gaseous NbOF3⁻, doublet, anion of: trifluorooxoniobium | ωB97X-D3(BJ) | zero-point energy: 0.215 eV | lowest harmonic wavenumber: 95 cm-1 | highest harmonic wavenumber: 964 cm-1
gaseous HfMe4⁺, doublet, cation of: tetramethylhafnium | ωB97X-D3(BJ) | zero-point energy: 3.654 eV